Formula & Space group & System & Theory & Remark & Result \\
\hline
Gd3FeAlS7 & P63, No. 173 & - & ωB97X & doubtful: the run may have ended in a false, metastable or unconverged electronic or spin state & calculated widest gap near the Fermi level 7.810 eV; calculated gap between filled and empty levels 7.810 eV \\
CaInVF6 & P312, No. 149 & neutral native Ca interstitial (Ca_{i}), 27-atom cell & HSE06 & doubtful & calculated widest gap near the Fermi level 2.040 eV \\